First-principles data

Task: estimate the r2SCAN meta-GGA result for PtIn [#12].
Answer: bulk modulus K 146 GPa

Q: What does r2SCAN meta-GGA give for the Sᵢ defect in YAl₃N₄ [#8] (remark: with the framework broken)?
A: The binding energy of a single interstitial S atom is -1.06 eV.

Q: What does a learned potential, on slabs that it relaxed and DFT didn't give for Sc3MgIr4 [Im-3m] (face: (1 1 0))?
A: The mean surface energy γ of the equilibrium morphology (slabs relaxed by ML force field, not by DFT) is 2.58 J/m², the percentage area of the dominant form in the equilibrium habit, from slabs optimised with a machine-learned interatomic potential and not DFT is 55 %, the equilibrium morphology flatness from MLFF-optimised slabs without DFT re-optimisation is 1, the elongation of the Wulff polyhedron based on surface slabs relaxed by a machine-learned force field instead of DFT is 1, the ECS sphericity from MLFF-relaxed slabs without DFT relaxation is 0.97 and the area fraction of {110} facets in the Wulff shape (MLIP-relaxed slabs, no DFT relaxation) is 55 %.

Q: What does the study of doping limits (r2SCAN, against HSE06's band edges) give for La₂HgO₂S₂ [#12]?
A: The E_pin(p-type) − E_VBM is 0.61 eV and the n-type dopability limit below the conduction-band minimum (CBM) is 0.929 eV.

Q: What does HSE06 hybrid DFT give for monoclinic double perovskite Sr₂NiTeO₆?
A: The maximum on-site magnetic moment is 1.73 μ_B, the saturation magnetisation μ_0M_s is 0.00 T and the energy gain of the FM state over the most stable alternative spin configuration is -17 meV per magnetic atom.

Task: estimate the r2SCAN meta-GGA result for Sr₆Nb₇O₂₁ [#148] (species: O2).
Answer: average O₂ desorption energy for complete release 10.12 eV per molecule and total releasable O₂ content by weight 22.2 %

Q: What does r2SCAN meta-GGA give for the (001) surface of Al2GeS [I-42d]?
A: The specific surface energy is 0.98 J/m².

Task: estimate the r2SCAN+rVV10 result for La₃Ni₆Zn₅ [#71].
Answer: bulk modulus K 96 GPa

Task: estimate the r2SCAN0 result for Sc₈SbSi₇O₂₈ [#8].
Answer: ρ 3.68 g/cm³ and energy relative to competing phases 64 meV atom⁻¹

Task: estimate the r2SCAN meta-GGA result for ScRhAl₅ [#123].
Answer: enthalpy of formation -0.67 eV atom⁻¹

Q: What does r2SCAN+rVV10 give for ThPtGa₃ [#107]?
A: The calculated band gap is 0.00 eV.

Q: What does r2SCAN meta-GGA give for AuThN [#129]?
A: The enthalpy of formation is -1.43 eV atom⁻¹.

Task: estimate the r2SCAN meta-GGA result for HfTa₄C₅ [#87].
Answer: atomic volume 11.3 Å3/atom

Q: What does r2SCAN+U give for Cu₇Cr₈SbO₃₂ [#2]?
A: The shear modulus μ is 32 GPa and the Young's modulus E is 81 GPa.

Task: estimate the r2SCAN+rVV10 result for Cu₃SbS₄ [#31].
Answer: bulk modulus K 80 GPa

Q: What does r2SCAN meta-GGA give for the (11-1) surface of Ba8Sr7Bi8PdIn8O48 [P1]?
A: The specific surface energy is 1.14 J/m².